With SCAN+rVV10, we obtain for As on the Se site (site 2 of 3) in Cs₂La₂SSe₃ [P3m1, #156] (16.7% As doping) a cell spin magnetic moment of 1 μ_B and a highest spin moment of any atom of 0.397 μ_B.

With LDA, we obtain for Sr on the Bi site (6-fold site) in triclinic BiNbO₄ (25% Sr doping) (remark: doubtful: the moment doesn't fit the electron count, so bands are partly filled on this k-mesh) a cell spin magnetic moment of 0.613 μ_B and a highest spin moment of any atom of 0.107 μ_B.

Calculations on a neutral missing La atom (site 1 of 4) in H-type La₂Si₂O₇ [P1̄, #2] (supercell of 44 atoms) with r2SCAN yield a cell spin magnetic moment of 3 μ_B and a highest spin moment of any atom of 0.577 μ_B.

With r2SCAN+D3(BJ), we obtain for W on the Si site in wurtz-stannite MgCu₂SiSe₄ (12.5% W doping) a cell spin magnetic moment of 2 μ_B and a highest spin moment of any atom of 1.233 μ_B.